Computed values

An In atom (with a share of the trapped electrons; neighbours O at 2.12, 2.12, 2.16 and 2.50 Å; nearest metal Zn at 2.69 Å; 1.7 Å from the defect) at an O vacancy with one H 2.5 Å away (charge -1; as H on metal; the missing O was bonded to 2 In and 2 Zn; the metals nearest to the vacant site are In at 1.7 Å, Zn at 1.8 Å, In at 2.1 Å, Zn at 2.3 Å and Ga at 3.4 Å) in a-InGaZnO4 at a low density of 5.24 g/cm³ was studied in r2SCAN ΔSCF (remark: not checked against measurements; a learned potential made the glass; it may ionize in a larger cell; metals trap two of the electrons, and in HSE06 such forms are almost never as stable as charge +1; without the cell's charged background, about 0.2 eV higher per unit of positive charge), where its In 3d XPS binding energy shift vs. the mean over In atoms in the defect-free film equals -0.75 eV. An In atom (neighbours O at 2.15, 2.18, 2.20 and 2.21 Å; H at 1.74 Å; nearest metal Zn at 3.00 Å; 1.74 Å from the defect) at an O vacancy holding two H (charge 0; as two H on metals; the missing O was bonded to 4 In; nearest metals In at 2.2 Å, In at 2.3 Å, In at 2.4 Å, In at 2.8 Å and Zn at 3.0 Å) in amorphous oxide with a metal composition of In:Ga:Zn = 2:1:3 was studied in r2SCAN ΔSCF (remark: not checked against measurements; a learned potential made the glass), where its In 3d XPS binding energy shift vs. the mean over In atoms in the defect-free film equals -0.02 eV. Within HSE06 ΔSCF on r2SCAN geometries, an In atom (neighbours O at 2.12, 2.14, 2.15, 2.20, 2.21 and 2.22 Å; nearest metal Ga at 3.15 Å; 2.69 Å from the defect) at interstitial H (charge +1; as a hydroxyl; nearest metals In at 2.5 Å, In at 2.7 Å, Ga at 2.7 Å, In at 2.7 Å and In at 2.9 Å) in amorphous In-Ga oxide (In:Ga = 2:1) (remark: not checked against measurements; a learned potential made the glass; without the cell's charged background, about 0.2 eV higher per unit of positive charge) is found to have an In 3d XPS binding energy shift vs. the mean over In atoms in the defect-free film of 0.30 eV. Within LAK ΔSCF on r2SCAN geometries, an In atom (neighbours O at 2.00, 2.05, 2.09 and 2.13 Å; nearest metal Zn at 3.16 Å; 3.96 Å from the defect) at interstitial H (charge +1; as a hydroxyl; nearest metals In at 2.6 Å, In at 2.7 Å, In at 2.8 Å, In at 2.9 Å and In at 3.1 Å) in amorphous In-Zn oxide (In:Zn = 5:1) (remark: not checked against measurements; a learned potential made the glass; without the cell's charged background, about 0.2 eV higher per unit of positive charge) is found to have an In 3d XPS binding energy shift vs. the mean over In atoms in the defect-free film of 0.13 eV. An In atom (neighbours O at 2.01, 2.18, 2.19, 2.31 and 2.34 Å; H at 1.86 Å; nearest metal In at 3.12 Å; 1.86 Å from the defect) at an O vacancy holding one H (charge +1; as H on metal; the missing O was bonded to 3 In and 1 Ga; nearest metals In at 2.0 Å, In at 2.1 Å, Ga at 2.1 Å, In at 2.7 Å and Ga at 3.7 Å) in amorphous In-Ga oxide (In:Ga = 3:1) was studied in r2SCAN ΔSCF (remark: not checked against measurements; a learned potential made the glass; without the cell's charged background, about 0.2 eV higher per unit of positive charge), where its In 3d XPS binding energy shift vs. the mean over In atoms in the defect-free film equals -0.05 eV. The nearest metal to an H on metal at interstitial H (charge -1) in a-In-Ga-O (cation ratio In:Ga = 1:2) was studied in LAK ΔSCF on r2SCAN geometries (remark: not checked against measurements; a learned potential made the glass; without the cell's charged background, about 0.2 eV higher per unit of positive charge; some sites include a lasting rearrangement of the glass; most sites probably have a lower form), where its lowest In 3d binding energy shift among 10 In sites with respect to the In average in the defect-free film equals -0.75 eV, its XPS binding-energy shift of In 3d from the indium average in the defect-free film (highest value among 10 sites where the probed atom is In) equals 0.31 eV, its average In 3d binding energy of the 3 sites bonded to 4 O and 1 H minus the average for In in the defect-free film equals -0.02 eV and its average In 3d binding energy of the 6 sites bonded to 5 O and 1 H minus the average for In in the defect-free film equals -0.20 eV. Within PBEsol ΔSCF on r2SCAN geometries, substitutional Na on the In site in indium(III) phosphide (charge -2, atom: In with 4 P at 2.50 to 2.58 Å, 4.2 Å from the defect) (remark: such values missed their lab check, which had only other elements; one k-point can split like atoms by about 0.3 eV) is found to have a binding-energy shift of the In 3d photoemission peak from its position in the defect-free material of -0.54 eV.